Computed values

When the B19 VPt(0 0 1) surface (Pmma, orthorhombic) (d$_{slab}$ = 9.5 Å) is calculated with r2SCAN+SOC, the density of states within about 0.2 eV of the Fermi level is 1.175 states/eV per atom.
We ran r2SCAN+D3(BJ)-ATM on a two-dimensional (2D) nanosheet of iridium tin selenide (IrSnSe$_4$) (C2/m, monoclinic) (layer count 1) and found that its density of states within about 0.2 eV of the Fermi level is 0.805 states/eV per atom.
When the (1 1 0) surface of Sc-Zn-Al compound Sc$_3$ZnAl$_2$ (P4/mmm, tetragonal) (d$_{slab}$ = 9.3 Å) is calculated with r2SCAN+rVV10, the density of states within about 0.2 eV of the Fermi level is 0.613 states/eV per atom.
We ran DFT (LDA) on the (101) surface of CaAu4Ag2 (I4/mmm) (12.8 Å film) and found that its density of states within about 0.2 eV of the Fermi level is 0.309 states/eV per atom.